amorphous-like RuO₂ layer on Ru(0001) with 3.8 surface OH per nm² (modelling Ru's native oxide), reaction HfCl4 → HfCl3* + Cl*, 1.57 nm² supercell; r²SCAN+rVV10 (remark: this method missed its lab check on barriers; from a constrained structure, not a true saddle; one patch of a glass that a learned potential made); transition-state energy (relative to the separated reactants) -2.20 eV
an isolated pair of neutral Mn and Ru atoms, lowest electronic state found; scalar-relativistic r²SCAN; highest occupied orbital energy (1.2 Å apart) -3.67 eV; highest occupied orbital energy (1.3 Å apart) -3.72 eV; highest occupied orbital energy (1.4 Å apart) -2.40 eV; highest occupied orbital energy (1.5 Å apart) -2.67 eV; highest occupied orbital energy (1.6 Å apart) -3.41 eV; highest occupied orbital energy (1.8 Å apart) -3.94 eV
underdense amorphous InGaZnO₄ of density 5.24 g/cm³, Zn atom (with a share of the trapped electrons; neighbours O at 1.91 and 1.97 Å; nearest metal In at 2.63 Å; 1.79 Å from the defect) at an O vacancy (charge 0; the missing O was bonded to 1 In and 3 Zn; nearest metals Zn at 1.8 Å, In at 1.9 Å, Zn at 2.3 Å and Zn at 2.7 Å); r2SCAN (remark: such values missed their lab check; a learned potential made the glass); quadrupole coupling C_Q of ⁶⁷Zn 40.7 MHz; field-gradient asymmetry η 0.39
methylated amorphous SiO₂ as a model for SiOCH, with 2.8 Si–CH₃ nm⁻² and 1.4 OH nm⁻², 1,2,4-triazole adsorbed, 1.45 nm² supercell; transition-state theory on ωB97M-V//r²SCAN+rVV10 (remark: not checked against measurements; one patch of a glass that a learned potential made; the slab may have a lower form); Arrhenius activation energy of molecular desorption (250 °C) 0.89 eV; log10 of the rate constant of molecular desorption in s⁻¹ (150 °C) 6.7; log10 of the rate constant of molecular desorption in s⁻¹ (250 °C) 8.7; log10 of the rate constant of molecular desorption in s⁻¹ (350 °C) 10.1; log10 of the rate constant of molecular desorption in s⁻¹ (450 °C) 11.0
m-HfO₂, oxygen–hydrogen complex (Oᵢ–Hᵢ), charge -1, C1 symmetry, atom: the defect's O, with 1 H, 3 Hf and 6 O as neighbours; r2SCAN; on-site force constant (stiffest axis, with all other atoms held) 55.7 eV/Å²; on-site force constant (middle axis, with all other atoms held) 20.6 eV/Å²; on-site force constant (softest axis, with all other atoms held) 11.4 eV/Å²
NiSi in Pnma, fluorine-on-silicon substitution (F_Si); PBEsol + defect scattering theory (remark: not checked against measurements); residual resistivity in the dilute limit (averaged over directions) 28.0 μΩ cm per at.%
(111)-oriented silicon in which every top surface atom carries one H atom, etch step (*Si)3Si(OH) + HF(g) → (*Si)2SiF(OH) + *SiH (HF breaking the Si-Si back bond), 1.15 nm² surface cell; HSE06-D3(BJ)//r²SCAN+rVV10 with a ωB97M-V cluster correction (remark: r2SCAN+rVV10 missed its lab check on barriers); activation barrier (from the adsorbed state) 2.07 eV; transition-state energy (relative to the separated reactants) 1.67 eV; reverse barrier 2.25 eV
clean Rh(111) surface, C atom (in CH3Cl2Si; bonded to 3 H and Si) of reacted SiMeCl3 (split into CH3Cl2Si (on Rh) and Cl (on Rh)), adsorbed at an areal density of 1.01/nm²; PBEsol ΔSCF on r²SCAN+rVV10 geometries (remark: its lab check passed, but had no case like this; other products may be lower); core-level C 1s binding energy (from the Fermi level, calibrated to one measured line) 284.01 eV
dissociation step [Ru(C₃H₂O₄)(H₂O)₄]⁺ = [Ru(C₃H₂O₄)(OH)(H₂O)₃] + H⁺ (aqueous), ligand, in any protonation state: malonate; ωB97M-V/SMD//B3LYP-D4 with no outer waters and a literature proton hydration energy (remark: this method missed its lab check; the method's mean absolute error on like measurements is 4.1 log units); pKa at 25 °C -1.7; standard Gibbs energy of reaction at 25 °C -9.9 kJ/mol
single copper adatom on Cu(110) under a 1.5% biaxial tensile strain; PBEsol (remark: not checked against measurements); hopping diffusion barrier in the easiest direction 0.305 eV; hopping diffusion barrier in the second easiest direction 1.326 eV; barrier for exchange with a surface atom 0.410 eV
amorphous oxide with a metal composition of In:Ga:Zn = 1:4:1, Ga atom (bonded to 5 O; to 6 O without the defect; 2.17 Å from the defect) at an O vacancy holding one H (charge +1; as H on metal; the missing O was bonded to 3 Ga; nearest metals Ga at 1.8 Å, Ga at 2.0 Å, Ga at 2.2 Å, Ga at 3.1 Å and Zn at 3.1 Å); HSE06 on r²SCAN geometries (remark: such values missed their lab check; a learned potential made the glass); quadrupole coupling C_Q of ⁷¹Ga -21.8 MHz
gaseous c-C4H2F6, name: 1,1,2,2,3,3-hexafluorocyclobutane; r²SCAN-D4//ωB97X-D3(BJ) (remark: this method's mean absolute error is over its lab check's limit); vertical ionization energy 11.17 eV
Mo(CH2CCH2)Cp(CO)2 adsorbed on Mo(111); optB88-vdW//rev-vdW-DF2 (remark: the same calculation in rev-vdW-DF2 missed its lab check); formation energy (against Mo(s), CH4(g), H2O(g) and H2(g)) 7.63 eV
dissociation of adsorbed CH₂CC into adsorbed CHCC and H on Ni(111); optB88-vdW//rev-vdW-DF2 (remark: not checked against measurements); reaction energy (each species adsorbed separately) 0.22 eV
normal As–As bond in the vicinity of the In₀.₅Ga₀.₅As(001)/Al₂O₃ interface (In₀.₅Ga₀.₅As with As termination), 1.2 Å into the In0.5Ga0.5As from interface 2, the lower As-terminated (001) face of In0.5Ga0.5As against Al2O3, total charge 0, reaction: As-As + H2 → As-H + H-As; HSE06 (remark: one path at one site in one model; not checked against measurements); energy of the initial state relative to the neutral site alone and H2 in the gas 0.13 eV; energy of the final state relative to the neutral site alone and H2 in the gas 0.05 eV
gas-phase formation of the bare Ru⁺ ion via e⁻ + Ru(CO) → Ru⁺ + CO + 2e⁻; r²SCAN-D4//ωB97X-D3(BJ) (remark: not checked against measurements; an atom's spin-orbit lowering may be too small); thermochemical threshold energy at 0 K 9.93 eV